DFT results

[ωB97M-V//PBE0-D3(BJ)] gas-phase reaction Hf(NH2)(OMe)3 → Hf(OMe)3 + NH2 (remark: not checked against measurements): BDE at 298 K = 431.0 kJ/mol, reaction free energy at 298 K and 1 bar = 380 kJ/mol, reaction free energy at 500 K and 1 bar = 344 kJ/mol, reaction free energy at 700 K and 1 bar = 308 kJ/mol
[ωB97M(2)//PBE0-D3(BJ)] gas-phase reaction Mg(SiMe3)2 → Mg(SiMe3) + SiMe3 (remark: not checked against measurements): BDE at 298 K = 223.2 kJ/mol
[ωB97M(2)//PBE0-D3(BJ)] the gas-phase reaction Hf(SH)4 → Hf(SH)3 + SH (remark: not checked against measurements): BDE at 298 K = 401.3 kJ/mol
[CCSD(T)//PBE0-D3(BJ)] gas-phase reaction Mo(MeCp)(CO)2(NO) → Mo(MeCp)(CO)2 + NO (remark: not checked against measurements; a ground state's spin is unsure): BDE at 298 K = 350.3 kJ/mol
[ωB97M-V//PBE0-D3(BJ)] gas-phase reaction P(tBu)Cl2 → PCl2 + tBu: BDE at 298 K = 274.5 kJ/mol, reaction free energy at 298 K and 1 bar = 214 kJ/mol, reaction free energy at 500 K and 1 bar = 173 kJ/mol, reaction free energy at 700 K and 1 bar = 133 kJ/mol
[CCSD(T)//PBE0-D3(BJ)] gas-phase reaction VCl3(NEt2) → VCl3 + NEt2 (remark: not checked against measurements; the program warned about an electronic state): BDE at 298 K = 312.9 kJ/mol
[PBE0-D3(BJ)] gas-phase reaction W(vinyl)Cl5 → WCl5 + vinyl (remark: not checked against measurements; spin-orbit coupling is treated only roughly): BDE at 298 K = 135.4 kJ/mol, entropy of reaction at 298 K and 1 bar = 172 J/(mol K)
[r²SCAN-D4//PBE0-D3(BJ)] gas-phase reaction Ti(NMe2)(OMe)3 → Ti(NMe2)(OMe)2 + OMe (remark: not checked against measurements): BDE at 298 K = 397.2 kJ/mol
[PBE0-D3(BJ)] gas-phase reaction BMe(OMe)2 → BMe(OMe) + OMe (remark: not checked against measurements): BDE at 298 K = 533.4 kJ/mol, entropy of reaction at 298 K and 1 bar = 180 J/(mol K)
[r²SCAN-D4//PBE0-D3(BJ)] gas-phase reaction RhCp(chd) → Rh(chd) + Cp, chd: 1,3-cyclohexadiene (remark: not checked against measurements; a structure keeps a stray imaginary mode): BDE at 298 K = 443.7 kJ/mol
[ωB97M-V//PBE0-D3(BJ)] gas-phase reaction NbO(OH)3 → NbO(OH)2 + OH (remark: not checked against measurements): BDE at 298 K = 495.6 kJ/mol, reaction free energy at 298 K and 1 bar = 445 kJ/mol, reaction free energy at 500 K and 1 bar = 411 kJ/mol, reaction free energy at 700 K and 1 bar = 378 kJ/mol
[ωB97M-V//PBE0-D3(BJ)] the gas-phase reaction Co(acac)(cod) → Co(acac) + cod, acac: acetylacetonato, cod: 1,5-cyclooctadiene (remark: not checked against measurements; the functionals disagree widely; a ground state's spin is unsure): BDE at 298 K = 194.6 kJ/mol, reaction free energy at 298 K and 1 bar = 138 kJ/mol, reaction free energy at 500 K and 1 bar = 99 kJ/mol, reaction free energy at 700 K and 1 bar = 60 kJ/mol